Computed values

crystal & system & functional & remark & result \\
\hline
the aqueous oxidation of the Ge-Si bond of Ge(SiH3)(OH)F-SiH3 (a cluster model of SiGe) by HO2⁻ & 3 further explicit waters, etchant at 1 mol/L, multistep oxidation & ωB97M-V/SMD//B3LYP-D4 & this method missed its lab check; ωB97M-V's barriers for Ge and SiGe are far above those from measured etch rates & largest free energy barrier at 25 °C measured from the reactants or any preceding on- or off-pathway minimum 54.2 kJ/mol; decadic logarithm of the Eyring–Polanyi rate per bond in s⁻¹ at 25 °C with etchant at 1 mol dm⁻³ 3.3 \\
hydrolysis of the Si–N bond in the silicon nitride cluster model Si(OH)$_{3}$-NHSiH$_{3}$ by water in aqueous solution & +4 explicit H2O, pure H2O, associative & ωB97M-V/C-PCM//B3LYP-D4 & this method missed its lab check; ωB97M-V's Si-N barriers are far below those from measured etch rates & Gibbs free energy barrier at 25 °C (largest rise from the reactants or any preceding minimum) 89.9 kJ/mol; per-bond log10 TST rate (rate in s⁻¹) in water alone at T = 25 °C -3.0 \\
cleavage of the Si–Cl bond in the Si(SiH$_{3}$)$_{3}$–Cl cluster model of halogen-etched silicon by HF$_{2}$⁻ in aqueous solution & with 4 extra explicit water molecules and 1 M etchant, via an associative route & PBE0-D3(BJ)/SMD//B3LYP-D4 & this method missed its lab check; rough, as its top isn't a saddle & Gibbs free energy barrier at 25 °C (largest rise from the reactants or any preceding minimum) 29.9 kJ/mol; decadic logarithm of the Eyring–Polanyi rate per bond in s⁻¹ at 25 °C with etchant at 1 mol dm⁻³ 7.6 \\
Si-H bond cleavage of cluster Si(GeH$_{3}$)$_{3}$-H (SiGe model) by OH⁻(aq) with N(CH$_{3}$)$_{4}$⁺(aq) & 3 additional explicit water molecules, 1 M preassociated etchant, associative pathway & ωB97M-V/SMD//B3LYP-D4 & this method missed its lab check & Gibbs free energy barrier at 25 °C (largest rise from the reactants or any preceding minimum) 81.4 kJ/mol; log10(k$_{Eyring}$/s⁻¹) per bond at 25 °C with 1 mol/L pre-associated etchant -1.5 \\